DFT results

GGA-PBEsol gives Al2GaN3 (P3m1) (+2% uniaxial strain along [0001]) a static k value of 9.2.